Simulation summary

## Ga4B4As6BiSb (Pm)
PET-OMAD-S (machine-learned potential) results
volume: 19 Å³ per atom

## Ca4BiS2Cl (I4/mmm)
HSE06 results
bulk modulus: 44 GPa

## Cu2CdGeS2Se2 (C2)
MACE-MPA-0 (machine-learned potential) results
lowest optical phonon at the zone centre (negative if imaginary): 53.91 cm⁻¹

## MnAuCoGe (F-43m), on the lattice of MnRhCoGe
r²SCAN-L results
magnetic moment: 1.2 μB per atom

## Li3Hg2In3Se8 (P-4)
PET-OMat-S (machine-learned potential) results
volume: 28 Å³ per atom

## Lu5TiZn6 (Immm)
HSE06 results
calculated band gap: 0.0 eV

## SrVSbO6 (P-1), P-1 order with 67% unlike pairs
PET-OMat-S (machine-learned potential) results
volume: 15 Å³ per atom

## CoNi2In3 (P4/mmm)
PBEsol results
volume: 15 Å³ per atom

## La2FeRhGe4 (Amm2), +0.75% biaxial strain in the (010) plane
r2SCAN results
volume: 20 Å³ per atom

## MgCu2Cl6 (C2/m)
HSE06 results
magnetic moment: 0.2 μB per atom

## Zr2VW3 (P4/mmm)
r2SCAN results
volume: 17 Å³ per atom

## Na2LiCa6N3Se3 (C2/m)
PBEsol+D3 results
remark: doubtful: it includes the strain energy of another functional's geometry
formation energy: -1.4 eV per atom